With r2SCAN+rVV10, we obtain for NaBiS2 (sodium bismuth sulfide) (R-3m, #166) a D_calc of 5.25 g/cm^3, a ΔE vs. competing phases of -96 meV/atom and a cohesive energy of 3.34 eV/atom.
With r²SCAN, we obtain for HfTiTc (I4mm) (no spin) a formation energy from the elements of -0.35 eV/atom.
With r²SCAN, we obtain for Fe2NiSi3 (iron nickel silicide) (P2_12_12_1, #19) (non-spin-polarized) a D_calc of 6.57 g/cm^3 and a cohesive energy of 5.02 eV/atom.
Calculations on the (111) surface of MgPdAu2 (P4/mmm) (slab: large) with RPBE yield an E_ads(H) from RPBE of -0.01 eV, an adsorption energy of CO calculated with the RPBE functional of -0.88 eV and a RPBE adsorption energy difference ΔE_H − ΔE_CO of 0.87 eV.
Calculations on Sr3AgAsTe2 (P63/mmc) with a fit to the RPA's screening (on r2SCAN's bands) yield a screening parameter of 1.18 Å⁻¹.
With r2SCAN+rVV10, we obtain for the (11-3) facet of BaCuN (barium copper nitride) (C2/c, #15) a surface formation energy of 1.01 J m-2.
With r²SCAN, we obtain for Ca3SiO5 (P4/ncc) a magnetization M of 0.00 μB/atom.
With HSE, we obtain for Mg6SnO8 (Fm-3m) a magnetization M of 0.00 μB/atom.